Calculated properties

[HSE] alpha-Al2O3 (R-3c), Ge on Al's site next to Ge on Al's site, charge +1, spin 1/2, about C3 symmetry, nucleus: O with 2 Al at 1.85 to 1.88 Å and 1 Ge at 1.93 Å, 2.25 Å from the atom with the most spin, mean of 3 alike (remark: this charge is never the stable one): isotropic ¹⁷O HFCC = -57.9 MHz, ¹⁷O anisotropic HFCC A_aniso (A∥ = A_iso + 2A_aniso) = -11.1 MHz, site spin magnetisation (Voronoi-cell integration) = 0.070 electrons, PAW-sphere s spin population of the atom = 0.007 electrons, p-orbital spin population in the atom's PAW sphere = 0.051 electrons
[r2SCAN on HSE06 geometries] ferroelectric orthorhombic hafnium oxide, Hf-site In, charge +1, spin 1, about C1 symmetry, nucleus: O with 3 Hf at 2.04 to 2.25 Å, 2.42 Å from the atom with the most spin (remark: a lower, rearranged state exists; the electron may be partly the host's own; in a test radical the isotropic part was over 25% off the all-electron value): isotropic ¹⁷O HFCC = -19.8 MHz, ¹⁷O anisotropic HFCC A_aniso (A∥ = A_iso + 2A_aniso) = -18.6 MHz